| compound | space group | method | result |
|---|---|---|---|
| trigonal Rb2CuRhBr6 | #164 | r2SCAN+rVV10 | 4p orbital population per Br atom (occupied states) 5.5; occupied Br 4p band center relative to the valence band maximum -3.36 eV |
| Sc4Mg3In | R-3m | DFT (r2SCAN) | Sc–Mg nearest-neighbor distance 3.05 Å; Sc–In nearest-neighbor distance 3.09 Å |